Calculated properties

Compound  Symmetry  Case  Theory  Remark  Result  measured
Cs4TlBr5  I4  +1% biaxial strain in the (001) plane  HSE  -  calculated band gap 4.87 eV  -
trigonal Nb₂Ta₂CN  P3m1  -  HSE  -  formation energy -0.84 eV per atom  -
monoclinic AuAg₂Li₃F₆  C2/m  -  GGA-PBEsol  -  calculated band gap 1.73 eV  -
monoclinic AgKO₂  C2/c  -  HSE  -  mean distance from K to its 6 nearest neighbours 2.824 Å  -
cristobalite-type BAsO₄  I-4  +2.4% (110) biaxial strain, out-of-plane dimension fixed  r²SCAN  -  lowest optical phonon at the zone centre (negative if imaginary) 196.8 cm⁻¹  -
Ta4NbVC3  P3m1  -  HSE  -  volume 13.3 Å³ per atom  -
Cu3Au-type Cu₃Pd  -  external pressure of 1.5 GPa  r²SCAN  -  lowest optical phonon at the zone centre (negative if imaginary) 150.2 cm⁻¹  -
La2CoNiO6  R-3  -  optB88-vdW  doubtful  volume 11.5 Å³ per atom  -
rhombohedral CdPb₃S₂Se₂  R3m  -  r2SCAN+SOC  -  formation energy -0.59 eV per atom  -
Ta5V  P2/m  -  HSE  -  calculated band gap 0.00 eV  -
orthorhombic B₅N₃PAs  Imm2  -  PET-OMAD-S (machine-learned potential)  without LO-TO splitting  highest zone-center phonon 1007 cm⁻¹  -
tetragonal VMg₄O₅  I4/m  -  HSE  not the ground state; doubtful  hole mass (harmonic mean over directions) 2.565 m_e  -
cubic Zn₂P  Fm-3m  -  r²SCAN  -  density of states within about 0.2 eV of the Fermi level 0.516 states/eV per atom; mean Fermi velocity 7.626 10⁵ m/s; Drude plasma energy (mean over directions) 7.302 eV; resistivity times mean free path, ρλ (mean over directions) 7.830 10⁻¹⁶ Ω m²  -
rhombohedral ZnCdS₂  R3m  -  MACE-MPA-0 (machine-learned potential)  -  volume 23.1 Å³ per atom  -
Sr2HfZrP4  P2/m  -  BEEF-vdW  -  density of states within about 0.2 eV of the Fermi level 0.122 states/eV per atom  -
tetragonal Mg₅SSe₄  I4/mmm  -  r²SCAN  -  volume 19.9 Å³ per atom  -
monoclinic CdZn₂MgS₃Se  Cm  -  r²SCAN  -  formation energy -1.06 eV per atom  -
B3 BeS  -  +1% uniaxial strain parallel to [001]  GGA-PBEsol  -  energy relative to the unstrained cell 0.468 meV/atom; uniaxial stress, positive in tension 1.241 GPa  -
cubic RhYTe  F-43m  (111)-plane biaxial strain: -1.6%  r²SCAN  -  lattice constant a 6.468 Å; density 7.847 g/cm³; mean distance to the nearest neighbour 2.785 Å; shortest distance from Te to its first shell of neighbours 2.784 Å; longest distance from Te to its first shell of neighbours 2.850 Å; strain normal to the (111) plane 1.508 %  -
hexagonal NbTi₂Ge₃  P-6m2  -  GGA-PBEsol  -  lowest optical phonon at the zone centre (negative if imaginary) 75.33 cm⁻¹; resistivity from phonons at 300 K (in the basal plane) 21.98 μΩ cm; resistivity from phonons at 300 K (along c) 54.86 μΩ cm; electron-phonon coupling constant λ 0.484; electrons' mean free path at 300 K 4.690 nm  -
Ir2PdPtO8  Immm  -  MACE-MPA-0 (machine-learned potential)  doubtful: the cell and its end members may not have kept one structure  energy of mixing from IrPdO4 and IrPtO4 in the Cmmm structure 0.228 meV/atom  -
SrZnPd4  Cmmm  -  r²SCAN  doubtful: the cell and its end members may not have kept one structure  energy of mixing from SrZn5 and SrPd5 in the P6/mmm structure -216.5 meV/atom  -
A15 Nb₃Ge  -  ε = +1.5% along [110], all other strain components zero  SevenNet-l3i5 (machine-learned potential)  -  energy relative to the unstrained cell 3.055 meV/atom; uniaxial stress, positive in tension 3.704 GPa  -
monoclinic SnCdAg₂Te₃Se  Cm  -  PET-MAD-S 1.6 (machine-learned potential)  -  shear modulus (Hill average) 11.63 GPa; Young's modulus (Hill average) 31.92 GPa; Poisson's ratio (Hill average) 0.373; longitudinal speed of sound in a polycrystal 3.138 km/s; transverse speed of sound in a polycrystal 1.413 km/s; elastic Debye temperature 148.9 K  -
RuPdO2  R-3m  -  GGA-PBEsol  -  density of states within about 0.2 eV of the Fermi level 0.726 states/eV per atom; mean Fermi velocity 3.361 10⁵ m/s; Drude plasma energy (mean over directions) 4.778 eV; Drude plasma energy (in the basal plane) 5.714 eV; Drude plasma energy (along c) 1.781 eV; resistivity times mean free path, ρλ (mean over directions) 8.351 10⁻¹⁶ Ω m²  -
TiPtPd2  P4/mmm  -  HSE  doubtful: it includes the strain energy of another functional's geometry  formation energy -0.87 eV per atom  -
cubic ZnCo₄Sc  F-43m  ε = +4.5% along [111], all other strain components zero  HSE  -  calculated band gap 0.00 eV  -
cubic Cu₄NiTa  F-43m  -  SevenNet-l3i5 (machine-learned potential)  -  bulk modulus 248 GPa  -
rhombohedral Sn₃Cd₅Se₈  R-3m  (0001)-plane biaxial strain: -3%  r²SCAN  -  lowest optical phonon at the zone centre (negative if imaginary) 42.45 cm⁻¹  -
cubic Co₂MnGe  Fm-3m  external pressure of 10 GPa  r²SCAN  -  lattice constant a 5.605 Å; density 9.258 g/cm³; mean distance to the nearest neighbour 2.427 Å; shortest distance from Ge to its first shell of neighbours 2.427 Å; longest distance from Ge to its first shell of neighbours 2.427 Å; change in volume -4.172 %  Co2MnGe (Cu2MnAl type, Fm-3m) at ambient pressure: a = 5.745 Å
HgZn2TeSe2  Imm2  -  HSE  -  highest zone-centre vibration of the computed cell 202.7 cm⁻¹  -
rhombohedral AlGaN₂  R-3m  +1.6% uniaxial strain parallel to [11-20]  r²SCAN  -  energy relative to the unstrained cell 3.331 meV/atom; uniaxial stress, positive in tension 7.352 GPa  -